Computed values

rev-vdW-DF2 predicts that the band of the Si-H stretch of SiH bonded to three Si (2 modes per cell) at the reacting site after the step B2H6(g) → BH3* + BH3(g) (at two neighbouring top atoms (bare Si and bare Si)) on otherwise H-terminated Si(111) (cell area 1.2 nm²) (remark: the product may have lower forms) has an intensity-weighted mean harmonic frequency of 2098 1/cm. rev-vdW-DF2 gives Al(N(CH₃)₂)F₂ adspecies on the Al-terminated (10-11) surface of Ni₂Al₃ a shortest adsorbate-surface Al-Al bond length of 2.52 angstrom, a shortest N-Al distance (adsorbate N, surface Al) of 2.02 angstrom, a shortest F-Al distance (adsorbate F, surface Al) of 1.88 angstrom, a r(Al–N) within the adsorbate of 1.99 angstrom, a r(C–N) within the adsorbate of 1.49 angstrom and a max. Al-F bond length (adsorbate) of 1.86 angstrom. rev-vdW-DF2 gives a single V adatom on θ-TaN(0001), with a full layer of NH in the places of the next N (remark: an idealized termination) a d(ad–N), shortest, most stable site of 1.89 angstrom, a height above the topmost atom of the clean surface at the most stable adsorption site of -0.05 angstrom, an atoms-in-molecules (AIM) charge at the lowest-energy site of 1.15 e and a Hirshfeld spin moment (absolute value) of the adsorbed atom at its global-minimum adsorption site of 1.56 μB. DFT-r2SCAN predicts that the substitutional Zn-F pair (both on Cu sites) in Cu (Fm-3m) (supercell, N_sites = 108) (remark: this method missed its lab check on indium's pairs in Cu and Ag) has an E_bind for the most energetically favourable geometry found (positive if bound) of 0.093 eV. PW6B95-D3(BJ)//ωB97X-D3(BJ) gives the gas-phase insertion reaction of SiCl₂ with YCl₃ giving Y(SiCl₃)Cl₂ (remark: the same calculation in ωB97M-V missed its lab check on transition metals' reaction enthalpies; a species has a lower isomer; the bond is only partly broken in the product) a ΔH of reaction at 298 K of -86.4 kJ mol⁻¹. r²SCAN + one-dimensional multiphonon theory with HSE06 coupling gives Zn on In's site in bixbyite In2O3 (Ia-3) (on the In site with 6 O neighbours at a mean 2.19 Å, net spin 1 μB at charge 0 and 0 μB at charge -1, in a metastable form at charge 0) (remark: the same atoms are lower as another defect; other routes probably dominate; such values missed their lab check badly, and real capture can be far faster) an electron capture cross-section σn at 300 K via direct multiphonon emission, defect charge q = 0 before capture of 1.9e-21 cm². r²SCAN on HSE06 geometries gives Pb substituting for Zn in zinc oxide (ZnO) (charge +1, spin 1/2, about C3v symmetry, nucleus: Zn with 4 O at 1.97 to 1.98 Å, 5.24 Å from the atom with the most spin) a ⁶⁷Zn electric quadrupole coupling e²qQ/h of 1.88 MHz and a local spin population from Voronoi analysis of 0.001 electrons. HSE06 on r²SCAN geometries predicts that Se-site-doped ZnSe (F-43m) with 6.9×10²⁰ I atoms per cm³ (3.12% of that sublattice) (periodic dopants in charge state q = 0, undoped lattice parameters from r2SCAN, w/o SOC) (remark: this method missed its lab check; the sampled k-points may miss some valleys) has a Fermi energy referenced to the VBM of 3.547 eV, an increase in the optical absorption threshold energy of 1.297 eV, an electron optical effective mass of 0.366 m_0 and an unscreened free-carrier plasma energy of 1.61 eV. RPBE gives cobalt silicide (CoSi) (P2₁3) (B20 structure, loaded in tension along [111] under uniaxial stress) a true stress at 15% tensile strain of 25.3 GPa, a true stress at 17.5% tensile strain of 26.6 GPa, a true stress at 20% tensile strain of 27.5 GPa, a true stress at 22.5% tensile strain of 27.9 GPa, a true stress at 25% tensile strain of 28.0 GPa and a true stress at 27.5% tensile strain of 27.8 GPa. ωB97M-V/C-PCM//B3LYP-D4 gives the oxidation of the Ge–Si bond in the SiGe cluster model GeH₂(SiH₃)-SiH₃ by H₂O₂ in aqueous solution (1 extra explicit H2O, 1 M etchant, multistep oxidation) (remark: this method missed its lab check; the change with temperature is unreliable; ωB97M-V's barriers for Ge and SiGe are far above those from measured etch rates) a lg(k/s⁻¹) per bond from Eyring theory at 80 °C and c(etchant) = 1 mol/L of -10.9. DFT (LDA) predicts that polar orthorhombic (Pca21) ZrO2 with Sn on 6.25% of the cation sites ((001) film at +2% biaxial strain, one quasi-random Zr30Sn2O64 cell, uniform polarization reversal with oxygen crossing the cation planes, through Pbcm) (remark: the same calculation in r2SCAN+rVV10 missed its lab check; real films switch at far lower fields) has an intrinsic Ec from the steepest slope of the path (forward) of 13.3 MV/cm and a backward-switching intrinsic Ec, from the steepest gradient of the energy–polarization path of 13.3 MV/cm. PBEsol with a finer k-mesh on r²SCAN+rVV10 geometries predicts that a short-circuited W(110)/ZrO₂(001)/W(110) capacitor with a polar Pca2_1 film (8 cation planes thick, bcc W strained to fit the film, abrupt single-domain model, polarization counted from cubic fluorite, with 1/2 H added for each outermost cation at its top interface, at the top electrode) (remark: the same calculation in r2SCAN+rVV10 missed its lab check; includes any change in the interface's bonding) has an electron barrier with polarization pointing away from the electrode minus that with it pointing toward the electrode of -0.16 eV. r²SCAN+rVV10 gives the band of the antisymmetric C-H stretch of CH3 bonded to C (the 3rd highest in wavenumber of 3 such; one mode per cell) at the reacting site after the step ZnEt2 → ZnEt* + Et* on clean Rh(111) surface (cell area 1.0 nm²) (remark: such values missed their lab check in r2SCAN+rVV10; the product may have lower forms) an ω_harm of 2955 1/cm, a Morse-estimated fundamental ν01 of 2813 1/cm and a harmonic frequency ω of the deuterated analog (D for H) of 2187 1/cm. optB88-vdW//rev-vdW-DF2 gives SiH3SiH2SiH2 adsorbed on Si-terminated IrSi(011) (axes b < a < c) precovered with 4.4 PF3 per nm² (1.57 nm² cell) (remark: the same calculation in rev-vdW-DF2 missed its lab check on clean surfaces) a formation energy ΔEf with respect to gaseous SiH₄ and H₂ of -0.52 eV. r²SCAN+rVV10 predicts that an unsupported 6-cation-layer (001) slab cleaved from ferroelectric o-ZrO₂ (Pca21) (polar c axis, 1×2 cell, 2 OH⁻ on the P+ face and 2 H⁺ on the P− face, 2 Gd_Zr + 1 V_O per 53 Å² cell, Gd in the outermost cation layer of the P+ face) (remark: not checked against measurements; includes a lasting rearrangement of the host; sensitive to the arrangement of H; the k-mesh can miss a band edge; 4f levels left out) has an ionization potential of the positively poled surface of 6.54 eV, an ionization energy of the negative polar surface of 5.53 eV, an EA of the positively polarized surface of 2.72 eV, an Eea (negatively polarised face) of 1.70 eV and a computed Eg (counting any surface states) of 3.83 eV. HSE06 on r²SCAN geometries gives an O atom (bonded to 2 Ga and 1 Zn; to 3 Ga without the defect; 3.49 Å from the defect) at interstitial H (charge +1; as a hydroxyl; nearest metals Ga at 2.4 Å, Zn at 2.5 Å, Zn at 2.5 Å, Ga at 2.6 Å and Ga at 2.8 Å) in amorphous Ga-Zn mixed oxide with a molar Ga-to-Zn ratio of 5:1 (remark: such values missed their lab check; a learned potential made the glass) a ¹⁷O NMR quadrupolar coupling parameter C_Q of 3.38 MHz.